Simulation summary

Formula; Case; Method; Remark; Maxwellian-averaged ionization rate coefficient at an electron temperature of 2 eV [m³/s]; Maxwellian-averaged ionization rate coefficient at an electron temperature of 3 eV [m³/s]; Maxwellian-averaged ionization rate coefficient at an electron temperature of 5 eV [m³/s]; Maxwellian-averaged ionization rate coefficient at an electron temperature of 10 eV [m³/s]
gaseous SbS; name: antimony monosulfide; binary-encounter-Bethe (BEB) theory on Hartree-Fock orbitals with an ωB97M-V threshold; not checked against measurements; 7.3e-16; 4.3e-15; 2.1e-14; 8.4e-14